Calculated properties

Formula; Symmetry; System; Functional; Remark; Result
SiC2N4; Pn-3m; at 2 GPa; LDA; -; "average high-frequency dielectric constant 2.619; isotropically averaged refractive index n(λ → ∞) 1.618; birefringence Δn (ne − no) 0.000"
NaAcPb₂Se₄; I4/mmm, no. 139; -; r²SCAN; doubtful; "average high-frequency dielectric constant 10.36; isotropically averaged refractive index n(λ → ∞) 3.219"
Sr₃Sc₄O₉; R3, no. 146; -; SOGGA; -; "average high-frequency dielectric constant 4.435; isotropically averaged refractive index n(λ → ∞) 2.106; birefringence Δn (ne − no) 0.054"
chalcopyrite MgSiAs₂; I4̄2d, no. 122; -; PBEsol+D3(BJ)-ATM; doubtful; "average high-frequency dielectric constant 10.15; isotropically averaged refractive index n(λ → ∞) 3.185"
AcSeBr; P4/nmm, no. 129; -; r²SCAN; -; "average high-frequency dielectric constant 4.717; isotropically averaged refractive index n(λ → ∞) 2.172; birefringence Δn (ne − no) -0.123"
Cs4KCuO2Se; P4/mmm; -; r²SCAN; doubtful; "average high-frequency dielectric constant 3.331; isotropically averaged refractive index n(λ → ∞) 1.825"
wurtzite-stannite Cu₂ZnSiS₄; -; +2.25% [001] uniaxial strain, lateral dimensions fixed; r2SCAN+D3(BJ)-ATM; -; "average high-frequency dielectric constant 6.693; isotropically averaged refractive index n(λ → ∞) 2.587"
Hf₃Ge₃N₈; R3̄m, no. 166; -; GGA-PBEsol; -; "average high-frequency dielectric constant 8.713; isotropically averaged refractive index n(λ → ∞) 2.952"